Simulation summary

We ran rev-vdW-DF2 on the (110) surface of La2STe2 (space group Cmc21) (8.7 Å film) and found that its E$_{vac}$ − E$_{CBM}$ is 3.96 eV. We ran PET-MAD-S 1.6 (machine-learned potential) on GeSi$_3$ (space group Cmme) and found that its volume per atom is 22.0 A^3/atom.